DFT results

Nb3Al (Pm-3n), Cl at a vacancy of Nb near Nb on Al's site by DFT-r2SCAN (remark: the lattice has imaginary phonons in one or more functionals; may depend on the cell's size) → off-site displacement of Cl relative to the nearest Nb site of the defect-free lattice 0.83 Å